Computed values

amorphous In-Zn-O with In:Zn = 2:1, In atom (bonded to 5 O at 2.07 to 2.24 Å), quenched, defect-free, sample ID 1 / HSE06 on r2SCAN geometries (remark: such values missed their lab check, which had only other elements; a learned potential made the glass) / C_Q (e²qQ/h) of ¹¹⁵In: -315 MHz